* OH-terminated α-cristobalite SiO2(101) with 4.9 single Si-OH groups per nm², band of the O-H stretch of weakly hydrogen-bonded OH bonded to Si (one mode per cell) at the reacting site before the step O-SiMe3* + SiH2Cl2 → O-SiH2Cl* + SiMe3Cl (earlier: SiMe3(NMe2) binds at O-H and loses NMe2 as HNMe2), lateral cell size 1.6 nm²: r²SCAN+rVV10 (remark: not checked against measurements) absolute IR intensity A per cell (E-field perpendicular to the surface) 17 km/mol
* (10-10) surface of β-Si3N4 bearing 4.5 NH2 and 4.5 NH per square nanometer, band of the Si-N stretch of NH2 bonded to Si (3 modes per cell), lateral cell size 1.3 nm²: r²SCAN+rVV10 (remark: not checked against measurements) absolute IR intensity A per cell (E-field perpendicular to the surface) 220 km/mol
* otherwise clean Si(001)-2×1, band of the wag of SiH2 bonded to two Si (one mode per cell) at the reacting site before the step SiH2* → Si* + H2(g) (bridging the two atoms of one dimer (Si and Si)), 2.4 nm² cell: r²SCAN+rVV10 (remark: not checked against measurements) absolute IR intensity A per cell (E-field perpendicular to the surface) 0.0 km/mol
* clean (0001) surface of ruthenium, band of the twist of CH2 bonded to C and S (mixed with the rock of CH3 bonded to C; one mode per cell) at the reacting site after the step EtSH → SEt* + H* (EtSH dissociates at a bond to H), lateral cell size 1.0 nm²: rev-vdW-DF2 (remark: not checked against measurements; the product may have lower forms) absolute IR intensity A per cell (E-field perpendicular to the surface) 0.1 km/mol